Within DFT (PBEsol), the band of the Hf-N stretch of N bonded to two C and Hf (mixed with the motion of the slab's own bonds; the lower in wavenumber of 2 such; one mode per cell) at the reacting site after the step N-H* + Hf(NEtMe)4 → N-Hf(NEtMe)3* + HNEtMe on (NH2 + H)/Si(100)-(2×1) with one pair on every dimer and all pairs oriented alike along the row (A_cell = 1.2 nm²) (remark: the product may have lower forms; less sure, as it couples to atoms that were held) is found to have a harmonic vibrational frequency of 300 cm^-1.

the Mo3Si(110) surface reaction SiCl2* → SiCl* + Cl* (Si-terminated slab, 14.8 at./nm² of preadsorbed Si) (lateral cell area: 1.35 nm²) was studied in r²SCAN+rVV10//rev-vdW-DF2 (remark: the same calculation in rev-vdW-DF2 missed its lab check on clean surfaces' barriers; the surface itself rearranges; the layer rearranges into a higher form than its reference, and a lower one may exist; the layer has a lower arrangement that the search missed), where its reverse activation barrier from the separately adsorbed products equals 0.44 eV.

Within r²SCAN on HSE06 geometries, the (C(O)–Ta(Hf)) defect complex in HfO2 (Pca21) (charge 0, spin 1/2, on the O site with 3 Hf at a mean 2.10 Å, about C1 symmetry, nucleus: Hf with 6 O at 2.04 to 2.27 Å and 1 C at 2.24 Å, 2.24 Å from the atom with the most spin) (remark: hardly checked against measurements for such a metal; this charge is never the stable one; the electron may be partly the host's own; the isotropic part lacks core polarization) is found to have a ¹⁷⁷Hf Fermi contact hyperfine interaction of -15.9 MHz and a dipolar ¹⁷⁷Hf hyperfine coupling constant T (A∥ = a_iso + 2T) of 0.80 MHz.

An O atom (bonded to 1 In and 2 Ga; 3.54 Å from the defect) at interstitial H (charge -1; as a hydroxyl; nearest metals Ga at 2.4 Å, Zn at 2.4 Å, In at 2.7 Å, Ga at 3.0 Å and Ga at 3.0 Å) in amorphous multicomponent oxide with In, Ga and Zn cations in a mole ratio of 1:3:2 was studied in r2SCAN meta-GGA (remark: not checked against measurements; a learned potential made the glass; metals trap two of the electrons, and in HSE06 such forms are almost never as stable as charge +1; without the cell's charged background, about 0.2 eV higher per unit of positive charge; with the core hole its sign may differ), where its initial-state O 1s core-level binding energy shift relative to the O average in the defect-free film equals -0.29 eV and its ΔEB(O 1s, initial state) with respect to the same site in the defect-free cell equals -0.36 eV.

An O atom (bonded to 3 Ga; 3.62 Å from the defect) at an O vacancy holding one H (charge -1; as H on metal; the missing O was bonded to 1 In and 2 Ga; nearest metals Ga at 1.7 Å, Ga at 1.8 Å, In at 2.4 Å, Zn at 2.8 Å and Zn at 3.2 Å) in amorphous InGaZnO4 was studied in HSE06 on r²SCAN geometries (remark: such values missed their lab check; a learned potential made the glass; metals trap two of the electrons, and in HSE06 such forms are almost never as stable as charge +1), where its oxygen-17 quadrupolar coupling C_Q equals 5.27 MHz.

Ni substituting for Ru at the coincidence interface of RuAl(110) with Ta-terminated WC-type TaN(0001) (substituting on the most compressed Ru site, one solute atom per 1.51 nm², matched at 6:10 surface cells, rotated by 24.7°, TaN strained by 1.6% and -0.5%) was studied in r2SCAN meta-GGA (remark: not checked against measurements; an idealized interface, with no sites tried inside the TaN), where its impurity segregation energy with respect to a substitutional lattice site in bulk RuAl (negative if bound) equals 0.23 eV.

Within r²SCAN+rVV10 + harmonic transition-state theory on rescaled r²SCAN geometries and vibrations, O migration by the interstitial mechanism in Ta5N6 (P63/mcm) (in the fastest direction, along [001], under 1 bar each of H2O and H2, as if the solution stayed dilute and no compound formed) (remark: not checked against measurements; the real crystal is probably full of vacancies, unlike this ideal one; a lower path may have been missed) is found to have a common logarithm of the permeability coefficient in atoms per metre per second at 100 °C of -46.0, a common logarithm of the permeability coefficient in atoms per metre per second at 400 °C of -16.4 and a common logarithm of the permeability coefficient in atoms per metre per second at 800 °C of -2.5.

aqueous-phase W–O bond scission in the WO3 cluster model WO2(OH)-OWO2OH by HO2⁻ without O–O cleavage in the anion (pathway with the entering group first bound to the metal, at 1 M etchant with 3 more explicit waters) was studied in LC-ωPBE-D3(BJ)/SMD//B3LYP-D4 (remark: this method missed its lab check; the change with temperature is unreliable; the metal has fewer neighbors than in many solids, so may react far more easily than its film; the metal may hold too few waters; ωB97M-V's barriers on metals are below measured ones; forms with a further bridge, which can be much lower, were left out), where its log10 of the pseudo-first-order Eyring rate constant per bond in s⁻¹ at 80 °C and 1 mol/L etchant equals 5.8.

Within ωB97X-D3(BJ), the homogeneous gas-phase protolytic reaction between MoI4 and HCOOH producing Mo(HCOO)I3 and HI is found to have a S(TS) − S(separated reactants) at 298 K and 1 bar on the triplet path of -155.8 J/(mol K) and a ΔE_ZPE (triplet TS minus separated reactants) of -11.1 kJ/mol.

A neutral Te atom on Si's site in Cl-covered Si(110) (1.25 nm² cell) was studied in HSE06-D3(BJ)//r²SCAN+rVV10 (remark: r2SCAN+rVV10 missed its lab check; includes the strain of a crowded layer), where its ΔE_seg from layer 6 to the surface layer, negative when the atom prefers the surface layer equals -1.18 eV, its segregation energy from the 6th to the 2nd atomic layer, negative if favorable equals -0.21 eV, its E_seg (layer 6 → layer 3), negative if favorable equals 0.09 eV and its E_seg, 6th → 4th layer (negative if favorable) equals -0.03 eV.

S on N's site next to a vacancy of Ga in wurtzite GaN (P63mc) (net spin 3 μB at charge +1 and 2 μB at charge 0, in a metastable form at charge 0) was studied in DD-r²SCAN + one-dimensional multiphonon theory with HSE06 coupling (remark: the spin is unsure; from an extrapolated curve; other routes probably dominate; such values missed their lab check badly, and real capture can be far faster), where its electron-capture cross section of the +1 charge state at room temperature, direct multiphonon process equals 1.2e-24 cm².

the fourth transition state in the aqueous cleavage of the Si-O bond of Si(OH)2F-OSi(OH)3 (a cluster model of SiO2) by acid hydrolysis with H3O⁺ (4 further explicit waters, etchant at 1 mol/L, associative path; at this point: Si-O breaks) was studied in B3LYP-D4/C-PCM, where its r(Si–O_leaving) equals 2.234 Å and its imaginary frequency magnitude equals 123 cm^-1.

diffusion of subsurface S toward the stepped Ir(211) surface (1.4 S atoms/nm², from the most stable subsurface site within 2.15 Å of the surface to the most stable surface site) was studied in rev-vdW-DF2 (remark: not checked against measurements; a host atom moved far off its site; the saddle leads to a state with a displaced host atom), where its overall barrier height excluding zero-point energy equals 0.12 eV, its zero-point energy correction to the barrier equals -0.03 eV and its preexponential factor A at 300 °C equals 9.1e+12 s⁻¹.

An O atom (neighbours Ga at 1.81 Å (which has 4 O), In at 2.10 Å (6 O), In at 2.27 Å (5 O); 3.37 Å from the defect) at an O vacancy (charge 0; the missing O was bonded to 4 In; nearest metals In at 1.8 Å, In at 1.9 Å, In at 1.9 Å, In at 3.6 Å and In at 3.7 Å) in amorphous multicomponent oxide with In, Ga and Zn cations in a mole ratio of 5:1:3 (broadening width 1 eV, energies corrected to reproduce the experimental peak in ZnO) was studied in r²SCAN with a full core hole (remark: not checked against measurements; a learned potential made the glass), where its maximum cross-section σ_max of the 1st of 2 O K-edge absorption peaks equals 0.91 Mb and its O K-edge absorption cross section at the 2nd of 2 peaks equals 0.85 Mb.

Al on Ti's site next to Mg on Ti's site in rutile TiO2 (P42/mnm) (charge 0, spin 1/2, about C1 symmetry, nucleus: Ti with 6 O at 1.80 to 2.11 Å, 3.93 Å from the atom with the most spin) was studied in DD-PBE0 on HSE06 geometries (remark: a lower, rearranged state exists; the sign means little, as η is near 1), where its ⁴⁷Ti QCC equals -19.2 MHz.

near-interface V_Ga, fully strained (pseudomorphic) Al0.5Ga0.5N on GaN(0001) (GaN side of interface 1, 3.6 Å in, Ga-face GaN(0001) in contact with Al0.5Ga0.5N, bonded to 4 N, EF at VBM of GaN, against α-Ga) was studied in HSE06 hybrid DFT (remark: one site in one model; the defect moves or rebonds away from this site; includes a wider rearrangement of the stack; a hybrid's energy for a metal is a doubtful reference; not checked against measurements), where its formation energy, charge state +4 equals 5.10 eV.

A surface Si atom (bonded to 3 Co and 3 Si, and to F of the adsorbate; 0.1 Å below the adsorbate-free surface's top heavy atom) beside intact adsorbed MoF6 on clean CoSi2(111) surface with Si–Co–Si trilayer termination (0.91 nm⁻² coverage) was studied in PBEsol ΔSCF on r²SCAN+rVV10 geometries (remark: its lab check passed, but had no case like this; partly dissociated, with a bond stretched by over 18%; at best metastable, as a reacted form is lower), where its binding energy of the Si 2p3/2 photoemission line (zero at the Fermi level, calibrated using one measured line) equals 100.13 eV and its Si 2p3/2 core-level shift with respect to the substrate line equals 0.56 eV.

Within DLPNO-CCSD(T)/CBS//B3LYP-D4 plus ωB97M-V/SMD solvation, the Si–N bond-breaking reaction between H3PO4 and Si(OH)3-NHSiH3 (silicon nitride in the cluster approximation) under aqueous conditions (no explicit water beyond the model, etchant concentration 1 mol·L⁻¹, associative mechanism) (remark: this method missed its lab check; ωB97M-V's Si-N barriers are far below those from measured etch rates) is found to have a ΔG‡ at 25 °C (maximum rise in G from the reactants or any prior minimum) of 34.8 kJ/mol and a log10 of the pseudo-first-order Eyring rate constant per bond in s⁻¹ at 25 °C and 1 mol/L etchant of 6.7.

the reaction HCOOH* → COOH* + H* on Rh(111) precovered with 1.3 (Cp) per nm² (1.57 nm² cell) was studied in harmonic transition-state theory on RPBE//rev-vdW-DF2, where its log10(kf/s⁻¹) at 200 °C equals 6.6, its log10(kf/s⁻¹) at 300 °C equals 7.6, its log10(kf/s⁻¹) at 400 °C equals 8.4 and its log10 of the reverse rate coefficient in s⁻¹ per surface site at 300 °C, for unit coverages of the reacting species equals 3.3.

gaseous La(NHMe)3 (name: tris(methylamido)lanthanum) was studied in binary-encounter-Bethe (BEB) theory on Hartree-Fock orbitals with an ωB97M-V threshold (remark: not checked against measurements), where its kiz (Maxwellian, Te = 2 eV) equals 1.1e-15 m³/s, its kiz (Maxwellian, Te = 3 eV) equals 6.5e-15 m³/s, its kiz (Maxwellian, Te = 5 eV) equals 3.5e-14 m³/s and its kiz (Maxwellian, Te = 10 eV) equals 1.6e-13 m³/s.

Within DD-r²SCAN, Cu on Si's site in 3C-SiC (F-43m) (net spin 2 μB at charge -1 and 1 μB at charge -2) (remark: the spin is unsure; from an extrapolated curve; such barriers missed their lab check, and real ones can be far lower) is found to have a classical activation energy for electron capture at charge -1, from the CC diagram of 0.04 eV.

Within r²SCAN+rVV10, a free-standing 6-cation-layer film of hexagonal P-3m1 La2O3 with (01-11) faces (indices based on a 3.9 × 3.9 × 6.1 Å unit cell, +2% in-plane biaxial strain, no adsorbates) (remark: not checked against measurements) is found to have an ECN of cation layer 1 from each surface, averaged over the two sides of 4.8, an ECN of cation layer 2 from each surface, averaged over the two sides of 5.9 and an ECN of cation layer 3 from each surface, averaged over the two sides of 5.8.

the elementary step NiCl2* + B* → NiCl* + BCl* on Ni(111) was studied in optB88-vdW//rev-vdW-DF2 (remark: this method puts whole depositions too far uphill), where its energy change of the surface reaction, each species adsorbed on its own equals -0.37 eV.

a parallel-plate capacitor of wurtzite-type AlN(0001) with both W(110) plates grounded (8 cation planes thick, bcc W strained to fit the film, abrupt single-domain model, polarized from bottom to top, with one N vacancy in the layer of cation plane 3 from the bottom, one per 42 Å², neutral cell, planes counted from the interface that the polarization points away from) was studied in r²SCAN+rVV10 (remark: not checked against measurements), where its energy shift of the bands in cation layer 7 upon defect formation (EF set to zero) equals -0.30 eV and its energy shift of the bands in cation layer 8 upon defect formation (EF set to zero) equals -0.09 eV.